First-principles data

PBEsol run on germanium(IV) sulfide (space group I-42d), substitutional Rh impurity at the Ge site, substitution level 1/10 finished: calculated widest gap near the Fermi level = 0.537 eV, calculated gap between filled and empty levels = 0.000 eV; vs experiment: undoped GeS2 (amorphous): optical gap 3.15 eV
HSE06 run on β-aluminium titanate (space group Cmcm), substitutional Ru impurity at the Ti site, substitution level 1/6 finished: calculated widest gap near the Fermi level = 2.252 eV, calculated gap between filled and empty levels = 2.252 eV, net spin moment of the cell = 2 μB, largest spin moment on one atom = 1.287 μB
HSE06 run on calcite (calcium carbonate) finished: calculated widest gap near the Fermi level = 7.122 eV, calculated gap between filled and empty levels = 7.122 eV
r2SCAN0 run on TiYSi₂O₇ (space group C2) finished: calculated widest gap near the Fermi level = 4.574 eV, calculated gap between filled and empty levels = 4.574 eV, largest spin moment on one atom = 0.794 μB
B1WC run on KRuTeO6 (space group P312), neutral Ru interstitial, 27-atom cell (remark: not the ground state) finished: calculated widest gap near the Fermi level = 1.087 eV, calculated gap between filled and empty levels = 0.000 eV, net spin moment of the cell = 7 μB, largest spin moment on one atom = 1.499 μB
r2SCAN+rVV10 run on Hg₂CdS₂Se (space group C2) finished: calculated widest gap near the Fermi level = 1.226 eV, calculated gap between filled and empty levels = 1.226 eV
r2SCAN0 run on BiInPt₂Ti₂ (space group Fdd2) finished: calculated widest gap near the Fermi level = 1.991 eV, calculated gap between filled and empty levels = 1.991 eV
r2SCANh run on hexagonal bismuth(III) phosphate (space group P3₁21) finished: calculated widest gap near the Fermi level = 5.720 eV, calculated gap between filled and empty levels = 5.720 eV; vs experiment: BiPO4 (phase not stated): band gap 4.2 eV (approximate value)